Simulation summary

- Ge₃Si₅ (Cm), [100] axis strained uniaxially by -1.5%: GFN1-xTB (tight binding) lowest Γ-point phonon frequency excluding acoustic modes (imaginary reported as negative) 66.60 cm^-1
- Hf₂ZrGe₃N₈ (P1): MACE-MPA-0 (machine-learned potential) E_f -0.65 eV/atom
- Fe5Ni (Cmmm): PBE lattice parameter a 4.025 angstrom, unit-cell parameter b 12.06 angstrom, c lattice constant 2.874 angstrom, crystal density 8.044 g/cm³, average distance from each atom to its closest neighbor 2.464 angstrom, minimum first-shell distance around Fe 2.459 angstrom
- Ti₃SnS₈ (P4̄m2): rev-vdW-DF2 E_f -0.96 eV/atom